Simulation summary

Q: What does DFT-r2SCAN give for AlCoCrFe [F-43m, cubic]?
A: The reflectance (λ = 450 nm) is 48 %, the reflectance (λ = 550 nm) is 60 %, the reflectance (λ = 633 nm) is 61 % and the reflectance (λ = 650 nm) is 60 %.